Computed values

Within r2SCAN, CdHg₃Zn₂S₆ (space group P3m1) is found to have an average volume per atom of 23.7 Å3/atom.

In₃AsSb₂ (space group P3m1) was studied in PET-OMAD-S+D3(BJ) (machine-learned potential), where its average volume per atom equals 31.3 Å3/atom.

Within r2SCAN, Mn₂NH (space group R-3m) is found to have a density of states within about 0.2 eV of the Fermi energy of 0.444 states/eV per atom, a mean Fermi velocity ⟨v_F⟩ of 3.364 10⁵ m/s, a degree of spin polarisation around E_F of 3.22 % and a largest atomic spin magnetic moment of 2.676 μ_B.

Within B3LYP, K₂MgNiF₆ (space group Fm-3m) (5 GPa) is found to have a largest atomic spin magnetic moment of 1.775 μ_B.

Within PET-OMAD-S (machine-learned potential), Si₃Ge₂Sn (space group Imm2) is found to have an average volume per atom of 23.0 Å3/atom.

PtNi3Si4 (space group Pm) (+1% biaxial strain in the (001) plane) was studied in PBEsol, where its unit-cell edge length a equals 5.282 angstrom, its unit cell dimension b equals 3.442 angstrom, its lattice parameter c equals 5.629 angstrom, its ρ_calc equals 7.844 g/cm^3, its average nearest-neighbor distance ⟨d_NN⟩ equals 2.308 angstrom and its minimum first-shell distance around Ni equals 2.249 angstrom.

Cr4CN3 (space group Pmmm) was studied in PBEsol, where its E_f equals -0.37 eV atom⁻¹.

Within PBEsol+D3, Al₂PBr (space group R3m) is found to have a calculated E_g^dir of 0.764 eV.